Compound; Space group; Case; Method; Remark; Result
HgCs2Br3Cl; Cm, monoclinic; -; PBEsol; doubtful: it relaxed to a cell whose proportions differ from the given one's by over 8%; theoretical energy gap 1.98 eV
Al3N2As; I-4m2, tetragonal; with the lattice vectors of Al3N2P; HISS; doubtful; theoretical min. direct gap 1.266 eV
GaRhIrSc; F-43m, cubic; -; BEEF-vdW; without LO-TO splitting; top zone-centre optical mode 263 1/cm
Cs2HfBr6; R-3m; -; PBEsol; without LO-TO splitting; top zone-centre optical mode 198 1/cm